{"formula": "RbBa2SbO", "sg": "P4/mmm", "xc": "MGGAC", "mean electron effective mass [m_e]": 0.23}
{"formula": "Na6O2S", "sg": "P-31m", "xc": "mTASK", "mean electron effective mass [m_e]": 0.48}
{"formula": "lithium indium sulfide (LiInS2)", "sg": "P3m1, trigonal", "xc": "HSEsol", "mean electron effective mass [m_e]": 0.54}
{"formula": "Rb5NaS2Te", "sg": "P4/mmm, tetragonal", "xc": "LDA", "mean electron effective mass [m_e]": 0.34}
{"formula": "LaHBrI", "sg": "P63mc, hexagonal", "xc": "vdW-DF3-opt1", "mean electron effective mass [m_e]": 0.93}
{"formula": "GaAlSb2", "sg": "Pmn21, orthorhombic", "xc": "r2SCAN", "mean electron effective mass [m_e]": 0.16}
{"formula": "Be2CuGaS4", "sg": "I-42m, tetragonal", "xc": "PBEsol", "mean electron effective mass [m_e]": 0.50}
{"formula": "CdHg2Zn2Te5", "sg": "R3m, rhombohedral", "xc": "r2SCAN+D3(BJ)-ATM", "mean electron effective mass [m_e]": 0.04}
{"formula": "SnCd2Zn3Te6", "sg": "P3m1, trigonal", "xc": "r2SCAN", "mean electron effective mass [m_e]": 0.75}
{"formula": "KLiRbIrH6", "sg": "F-43m, cubic", "xc": "MS1", "mean electron effective mass [m_e]": 0.54}
{"formula": "KNa2PO3S", "sg": "Cm, monoclinic", "xc": "MGGAC", "mean electron effective mass [m_e]": 0.44}
{"formula": "MgCd2S2Te", "sg": "P3m1, trigonal", "xc": "PBEsol", "remark": "doubtful: the gap is so narrow that the bands may be inverted", "mean electron effective mass [m_e]": 0.10}
{"formula": "Na2HgSiS2Se2", "sg": "Fmm2", "xc": "LDA", "mean electron effective mass [m_e]": 0.19}
{"formula": "In2Sc2AlN5", "sg": "R3m, rhombohedral", "xc": "BEEF-vdW", "mean electron effective mass [m_e]": 0.41}
{"formula": "K3La3S3TeSe2", "sg": "Cm, monoclinic", "xc": "PBEsol", "remark": "doubtful", "mean electron effective mass [m_e]": 0.65}
{"formula": "CdZn5S4Se2", "sg": "P3m1, trigonal", "xc": "LDA", "mean electron effective mass [m_e]": 0.13}
{"formula": "BeZnSi2SbP3", "sg": "P1, triclinic", "xc": "HSE06", "remark": "doubtful", "mean electron effective mass [m_e]": 0.36}
{"formula": "NaTlFe2Se4", "sg": "C2, monoclinic", "xc": "r2SCAN", "remark": "doubtful: it relaxed to a cell whose proportions differ from the given one's by over 8%", "mean electron effective mass [m_e]": 3.55}
{"formula": "Cd2ZrO4", "sg": "Imma", "xc": "vdW-DF", "mean electron effective mass [m_e]": 0.30}
{"formula": "Mg2Hg2SSeTe2", "sg": "Cmm2", "xc": "revTPSS", "mean electron effective mass [m_e]": 0.09}
{"formula": "In3P2As", "sg": "Pmn21, orthorhombic", "xc": "r2SCAN", "mean electron effective mass [m_e]": 0.05}
{"formula": "AlB2P2As", "sg": "Imm2", "xc": "rSCAN", "mean electron effective mass [m_e]": 0.32}
{"formula": "Sn2GeSiO8", "sg": "Cmmm", "xc": "TASK", "mean electron effective mass [m_e]": 0.29}
{"formula": "Al3BP3Sb", "sg": "Amm2, orthorhombic", "xc": "AK13", "remark": "doubtful", "mean electron effective mass [m_e]": 0.43}